Calculated properties

[r2SCAN] orthorhombic ordered Hf0.75Ti0.25Ir (space group Imm2), (100) biaxial strain, ε = -1.5% (remark: without LO-TO splitting): highest phonon wavenumber at q = 0 (without LO–TO splitting) = 240 cm⁻¹
[PET-OMat-S (machine-learned potential)] tetragonal Y6Co4NiPd (space group I4/mmm), +1.2% uniaxial deformation along [100] (remark: without LO-TO splitting): highest phonon wavenumber at q = 0 (without LO–TO splitting) = 194 cm⁻¹